Task: estimate the DFT (PBEsol) result for Cu2LiSi (Fm-3m, no. 225) (under an applied pressure of 10 GPa).
Answer: bulk modulus 163 GPa

Task: estimate the HISS result for Al3ZnLa2 (R-3m, no. 166).
Answer: bulk modulus 68 GPa

Q: What does DFT-LDA give for MgCd3SeS3 (Amm2)?
A: The bulk modulus is 63 GPa.

Task: estimate the DFT (PBEsol) result for Sn2ZnCuBa2 (P-6m2, no. 187).
Answer: bulk modulus 42 GPa